HfTaAl4 in F-43m; PBEsol; Drude plasma energy ħω_p averaged over directions: 4.200 eV; bulk resistivity × MFP, directional mean: 15.99 10⁻¹⁶ Ω m²; VRH Poisson's ratio: 0.221; longitudinal wave speed c_L in a polycrystal: 5.779 km s⁻¹; transverse wave speed c_T in a polycrystalline solid: 3.460 km s⁻¹; Θ_D (elastic): 450.9 K
tetragonal Zr5TaIr2 in P-4m2; LAK (remark: doubtful: it includes the strain energy of another functional's geometry); ΔH_f: -0.4 eV atom⁻¹
trigonal BaCaAu2Zn2 in P-3m1; PET-MAD-S 1.6 (machine-learned potential); modulus of rigidity (Hill average): 16.19 GPa; isotropic Young's modulus in the Voigt–Reuss–Hill (VRH) scheme: 43.49 GPa; C11: 84.26 GPa; C12: 43.86 GPa; C13: 37.80 GPa; C33: 42.87 GPa
tetragonal caesium calcium chloride in P4/mbm; r2SCAN; a: 7.647 Å; c-axis length: 5.414 Å; theoretical density: 2.930 g/cm3; average nearest-neighbor distance ⟨d_NN⟩: 2.913 Å; average distance from Cl to its 2 nearest neighbors: 2.707 Å [lab value: CsCaCl3 (Pm-3m): density 2.9 g/cm³]